First-principles data

NiZnS4 (space group P21/c) by PBEsol => density of electronic states g(E) within roughly 0.4 eV on either side of the Fermi level 0.477 states/eV per atom
ordered Sr0.5Ca0.5Te (space group P4/mmm), (110) slab, 19.4 Å thick layer by LAK => ionization energy 4.79 eV
AuCuSn2 (space group P-6m2) by PBE (remark: doubtful) => density of electronic states g(E) within roughly 0.4 eV on either side of the Fermi level 0.338 states/eV per atom
TaWSSe3 (space group P3m1) by PBE+D3(BJ) => length of lattice vector a 3.319 Å, c lattice constant 12.55 Å